Computed values

[r²SCAN] AlMo3 in Pm-3n, no. 223, vacancy-mediated migration of Cr, substitutional on the Mo site, paired with V_Mo (remark: not checked against measurements; an upper bound; activation energies built on it missed their lab check): activation energy for migration in three dimensions = 3.25 eV, highest transition-state energy among the impurity hops, referenced to the ground-state impurity–vacancy complex = 2.71 eV
[PBEsol on r2SCAN geometries] vanadium nitride (VN) in P-6m2, no. 187, vacancy-mediated migration of Mo, on the V sublattice, in a pair with one V vacancy (remark: not checked against measurements; activation energies built on it missed their lab check): Em along [001] = 3.11 eV, Em (3D), upper bound = 3.88 eV, highest transition-state energy among the impurity hops, referenced to the ground-state impurity–vacancy complex = 3.11 eV
[RPBE on r2SCAN geometries] vanadium aluminum carbide (V2AlC) in P63/mmc, no. 194, vacancy-mediated migration of Zn, substitutional on the Al site, paired with V_Al (remark: not checked against measurements; activation energies built on it missed their lab check): activation energy for migration within the (001) plane = 0.73 eV, highest transition-state energy among the impurity hops, referenced to the ground-state impurity–vacancy complex = 0.63 eV
[PBEsol on r2SCAN geometries] TaSi2 in P6222, Ga migration by the interstitial mechanism (remark: not checked against measurements): Em along [001] = 0.57 eV, activation energy for migration in three dimensions = 0.57 eV, dissolution energy of Ga at the rate-limiting saddle point (reference: bulk gallium) = 4.96 eV, true interstitial energy above the ground-state configuration on a host lattice site = 0.13 eV, activation energy for migration as a true interstitial, with no stop on a host atom's site = 1.52 eV
[optB86b-vdW on r2SCAN geometries] trimolybdenum silicide (Mo3Si) in Pm-3n, no. 223, interstitial Ti diffusion (remark: not checked against measurements): activation energy for migration in three dimensions = 0.98 eV, dissolution energy of Ti at the rate-limiting saddle point (reference: bulk titanium) = 7.17 eV, true interstitial energy above the ground-state configuration on a host lattice site = 0.11 eV, activation energy for migration as a true interstitial, with no stop on a host atom's site = 0.88 eV
[r²SCAN] diffusion of the pair of substitutional Ti and a vacancy on Al sites along the coincidence interface of Al3Sc(111) with Ti-terminated TiN(111), 1:4 supercell match, relative rotation 0°, with the strain (-3.4% and -3.4%) applied to TiN (remark: this method missed its lab check; an idealized interface; not relaxed in its magnetic state): activation energy for migration along [10-1] = 1.28 eV, activation energy for migration along [-12-1] = 1.28 eV, minimum migration barrier over directions, relative to the bulk value = 0.12 eV, migration barrier in the easiest direction minus the bulk's, plus the segregation energy = 0.24 eV
[RPBE on r2SCAN geometries] tantalum diboride (TaB2) in P6/mmm, no. 191, interstitial Nb diffusion (remark: not checked against measurements): activation energy for migration within the (001) plane = 1.20 eV, Em (3D), upper bound = 2.46 eV, dissolution energy of Nb at the rate-limiting saddle point (reference: bulk niobium) = 11.69 eV, true interstitial energy above the ground-state configuration on a host lattice site = 0.08 eV, activation energy for migration as a true interstitial, with no stop on a host atom's site = 2.37 eV
[RPBE on r2SCAN geometries] titanium nitride (TiN) in Fm-3m, no. 225, interstitial Ga diffusion (remark: not checked against measurements): activation energy for migration in three dimensions = 1.26 eV, dissolution energy of Ga at the rate-limiting saddle point (reference: bulk gallium) = 11.30 eV
[r²SCAN] diffusion of the pair of substitutional C and a vacancy on Si sites along the (110) twin boundary in MnP-type NiSi (remark: not checked against measurements): activation energy for migration along [001] = 1.47 eV, activation energy for migration along [1-10] = 1.47 eV, minimum migration barrier over directions, relative to the bulk value = 0.63 eV, migration barrier in the easiest direction minus the bulk's, plus the segregation energy = -1.06 eV
[GGA-PBEsol] transport of a substitutional Pd atom with an accompanying vacancy on the Ni sublattice along the Σ3 (112)[1-10] symmetric tilt grain boundary of CsCl-prototype NiAl (remark: not checked against measurements; a path might leave an antisite behind; a lower path may exist): activation energy for migration along [11-1] = 2.60 eV, minimum migration barrier over directions, relative to the bulk value = -0.20 eV, migration barrier in the easiest direction minus the bulk's, plus the segregation energy = -0.48 eV
[RPBE] diffusion of the interstitial O in bulk RuAl (remark: the same calculation in r2SCAN missed its lab check): migration energy = 1.26 eV
[PBEsol on r2SCAN geometries] niobium nitride (NbN) in P-6m2, no. 187, vacancy-mediated migration of Pd, substitutional on the N site, paired with V_N (remark: not checked against measurements; an upper bound; activation energies built on it missed their lab check): activation energy for migration within the (001) plane = 2.96 eV, Em (3D), upper bound = 4.33 eV, highest transition-state energy among the impurity hops, referenced to the ground-state impurity–vacancy complex = 1.07 eV
[PBEsol on r2SCAN geometries] zirconium carbide (ZrC) in Fm-3m, no. 225, vacancy-mediated migration of Zn, substitutional on the C site, paired with V_C (remark: not checked against measurements; activation energies built on it missed their lab check): activation energy for migration in three dimensions = 3.19 eV, highest transition-state energy among the impurity hops, referenced to the ground-state impurity–vacancy complex = 1.81 eV
[optB86b-vdW on r2SCAN geometries] zirconium diboride (ZrB2) in P6/mmm, no. 191, vacancy-mediated migration of La, substitutional on the Zr site, paired with V_Zr (remark: not checked against measurements; activation energies built on it missed their lab check): activation energy for migration within the (001) plane = 5.77 eV, Em (3D), upper bound = 9.06 eV, highest transition-state energy among the impurity hops, referenced to the ground-state impurity–vacancy complex = 3.17 eV
[RPBE on r2SCAN geometries] trinickel silicide (Ni3Si) in Pm-3m, no. 221, vacancy-mediated migration of Mo, substitutional on the Ni site, paired with V_Ni (remark: not checked against measurements; an upper bound; activation energies built on it missed their lab check): activation energy for migration in three dimensions = 0.91 eV, highest transition-state energy among the impurity hops, referenced to the ground-state impurity–vacancy complex = 0.60 eV
[PBEsol on r2SCAN geometries] iridium monosilicide (IrSi) in Pnma, no. 62, vacancy-mediated migration of Y, Ir-site species + V_Ir pair, cell setting with b < a < c (remark: not checked against measurements; the whole cell distorts, so it may depend on the cell's size; an upper bound; activation energies built on it missed their lab check): Em along [010] = 2.49 eV, upper bound on the migration barrier within the (001) plane = 3.39 eV, Em (3D), upper bound = 3.39 eV
[r²SCAN] pentatitanium trisilicide (Ti5Si3) in P63/mcm, no. 193, vacancy-mediated migration of Mg, substitutional on the Ti site, paired with V_Ti (remark: not checked against measurements; a structure wasn't relaxed in its final electronic state; activation energies built on it missed their lab check): Em along [001] = 2.93 eV, Em (3D), upper bound = 3.38 eV, highest transition-state energy among the impurity hops, referenced to the ground-state impurity–vacancy complex = 1.61 eV
[r²SCAN] hafnium diboride (HfB2) in P6/mmm, no. 191, vacancy-mediated migration of vanadium, substitutional on the Hf site, paired with V_Hf (remark: not checked against measurements; activation energies built on it missed their lab check): activation energy for migration within the (001) plane = 5.99 eV, Em (3D), upper bound = 8.95 eV, highest transition-state energy among the impurity hops, referenced to the ground-state impurity–vacancy complex = 5.08 eV
[optB86b-vdW on r2SCAN geometries] ZrSi2 in Cmcm, Ir migration by the vacancy mechanism, on Si's site, paired with a vacancy of Si, axes c < a < b (remark: not checked against measurements; activation energies built on it missed their lab check): Em along [001] = 1.50 eV, upper bound on the migration barrier within the (010) plane = 1.53 eV, Em (3D), upper bound = 1.91 eV, highest transition-state energy among the impurity hops, referenced to the ground-state impurity–vacancy complex = 1.50 eV
[GGA-PBEsol] transport of a substitutional Zr atom with an accompanying vacancy on the Al sublattice along the Σ3 (112)[1-10] symmetric tilt grain boundary of CsCl-prototype IrAl (remark: not checked against measurements): activation energy for migration along [1-10] = 3.20 eV, activation energy for migration along [11-1] = 3.98 eV, minimum migration barrier over directions, relative to the bulk value = -0.08 eV, migration barrier in the easiest direction minus the bulk's, plus the segregation energy = -0.81 eV
[HSE] zinc oxide (ZnO), interstitial S diffusion, path: the lowest for long-range travel, charge 0 (remark: not checked against measurements): migration barrier = 0.86 eV
[optB86b-vdW on r2SCAN geometries] niobium diboride (NbB2) in P6/mmm, no. 191, vacancy-mediated migration of Bi, substitutional on the Nb site, paired with V_Nb (remark: not checked against measurements; activation energies built on it missed their lab check): activation energy for migration within the (001) plane = 5.75 eV, Em (3D), upper bound = 7.68 eV, highest transition-state energy among the impurity hops, referenced to the ground-state impurity–vacancy complex = 2.04 eV
[RPBE] Ti adatom on Si/Ti-terminated C54 TiSi2(100), no reconstruction, a < b < c axis convention (remark: the same calculation in r2SCAN missed its lab check on pure metals' adatoms; a lower path may exist; may depend on the cell's size; may not be converged with the cell's size; uses lower magnetic states in which it wasn't relaxed; this ideal face wouldn't be stable in equilibrium; the path runs obliquely to this direction): Em (∥ [0-11]) = 2.01 eV, barrier height for diffusion in the [0-11] direction (lowest metastable state on the path taken as zero) = 0.81 eV
[optB86b-vdW on r2SCAN geometries] AlNTi2 in P63/mmc, no. 194, vacancy-mediated migration of Nb, substitutional on the Al site, paired with V_Al (remark: not checked against measurements; activation energies built on it missed their lab check): activation energy for migration within the (001) plane = 0.85 eV, highest transition-state energy among the impurity hops, referenced to the ground-state impurity–vacancy complex = 0.70 eV